| Formula | Case | Theory | Remark | Result |
|---|---|---|---|---|
| Ag(111) surface carrying 10.4 adsorbed oxygen atoms per nm², with no termination before adsorption | reaction O(g) → O(surface), 0.86 nm² surface cell | rev-vdW-DF2//r2SCAN+rVV10 | r2SCAN+rVV10 missed its lab check; a rebuilt layer, which a real surface needn't reach | mean energy change of the reaction on going from zero to this coverage -3.52 eV |
| initially bare Nb(110), after adsorbing 13.0 Br per nm² | reaction 1/2 Br2(g) → Br(surface), 0.92 nm² cell | RPBE//r2SCAN+rVV10 | r2SCAN+rVV10 missed its lab check; a rebuilt layer, which a real surface needn't reach | mean energy change of the reaction on going from zero to this coverage -1.69 eV; avg. reaction energy, initial coverage 9.8 nm⁻², final coverage as stated -0.94 eV |
| O/GaAs(110) with 2.2 O atoms nm⁻² adsorbed on the originally clean surface | reaction H2O(g) → O(surface) + H2(g), 1.35 nm² surface cell | r2SCAN+rVV10 | this method missed its lab check on metals; a rebuilt layer, which a real surface needn't reach | mean energy change of the reaction on going from zero to this coverage -0.07 eV |
| GaN(0001), with three F for every four top Ga atoms, after replacing 2.9 N per nm² by 3 F each | reaction N(surface) + 3/2 F2(g) → 3 F(surface) + 1/2 N2(g), 1.05 nm² cell | RPBE//r2SCAN+rVV10 | not checked against measurements; a rebuilt layer, which a real surface needn't reach; the polar slab has an unscreened field | mean energy change of the reaction on going from zero to this coverage -9.12 eV |
| F/c-TaN(100) (cubic phase) with 2.6 F atoms nm⁻² adsorbed on the originally clean surface | reaction HF(g) → F(surface) + 1/2 H2(g), 0.77 nm² surface cell | RPBE//r2SCAN+rVV10 | not checked against measurements; the starting surface has a lower form | mean energy change of the reaction on going from zero to this coverage -1.62 eV |
| rearranged, fluorinated (-111) surface of monoclinic ZrO2 with fluorine on it, after adsorbing 6.0 molecules of HF per square nanometer | reaction HF(g) → HF(surface, split or whole), 1.33 nm² surface cell | RPBE//r2SCAN+rVV10 | not checked against measurements; a rebuilt layer, which a real surface needn't reach | avg. reaction energy, initial coverage 4.5 nm⁻², final coverage as stated -0.58 eV |
| W(110) surface carrying 10.6 adsorbed sulfur atoms per nm², with no termination before adsorption | reaction 1/2 S2(g) → S(surface), 0.85 nm² surface cell | rev-vdW-DF2//r2SCAN+rVV10 | r2SCAN+rVV10 missed its lab check | mean energy change of the reaction on going from zero to this coverage -3.18 eV; avg. reaction energy, initial coverage 7.1 nm⁻², final coverage as stated -2.19 eV |
| fluorinated (111) facet of bixbyite-structured Y2O3 carrying 3.1 bridging fluorine atoms per square nanometer, after taking up 0.5 HF per square nanometer | reaction HF(g) → HF(surface, split or whole), 1.94 nm² surface cell | r2SCAN+rVV10 | not checked against measurements | mean energy change of the reaction on going from zero to this coverage -2.48 eV |
| Au(111) surface carrying 13.7 adsorbed oxygen atoms per nm², with no termination before adsorption | reaction H2O(g) → O(surface) + H2(g), 0.87 nm² surface cell | rev-vdW-DF2//r2SCAN+rVV10 | r2SCAN+rVV10 missed its lab check; a rebuilt layer, which a real surface needn't reach | mean energy change of the reaction on going from zero to this coverage 2.30 eV |
| Si(100) slab with N surface coverage of 13.5 atoms per square nanometre, built from the bare p(2×2) surface with buckled dimers | reaction N(g) → N(surface), 1.18 nm² surface cell | r2SCAN+rVV10 | this method missed its lab check on metals; a rebuilt layer, which a real surface needn't reach | mean energy change of the reaction on going from zero to this coverage -6.50 eV |
| H-saturated 4H-SiC(000-1) (one H on each topmost C) after 24.4 O/nm² of adsorption | reaction H2O(g) → O(surface) + H2(g), 0.98 nm² surface cell | RPBE//r2SCAN+rVV10 | r2SCAN+rVV10 missed its lab check on metals; a rebuilt layer, which a real surface needn't reach; on the hexagonally stacked one of this polytype's two terraces | mean energy change of the reaction on going from zero to this coverage -0.48 eV |
| Ru(10-10) surface carrying 13.1 adsorbed nitrogen atoms per nm², with no termination before adsorption | reaction 1/2 N2(g) → N(surface), 0.92 nm² surface cell | r2SCAN+rVV10 | this method missed its lab check; a rebuilt layer, which a real surface needn't reach; r2SCAN+rVV10's magnetism here may be an artefact | mean energy change of the reaction on going from zero to this coverage -0.35 eV; avg. reaction energy, initial coverage 8.7 nm⁻², final coverage as stated 0.32 eV |